r²SCAN predicts that a (201)-oriented W₂FeB₂ surface (space group No. 127) (terminated by B over W) has a change in distance of the outermost B atoms from the slab midplane on relaxation of -0.04 Å.